Simulation summary

r2SCAN meta-GGA gives Ag2CrS2F (P-3m1) an n-type DOS effective mass of 0.36 m_e, an effective conduction band density of states (300 K) of 5.3e+18 cm⁻³, a separation between the lowest conduction band and the next one of the same spin of 0.64 eV, a mh of 3.9 m_e, a hole DOS mass mdh of 6.0 m_e and a valence-band effective DOS at 300 K of 3.7e+20 cm⁻³.